{"compound": "CO₂-III", "method": "EV93", "calculated electronic band gap [eV]": 6.98}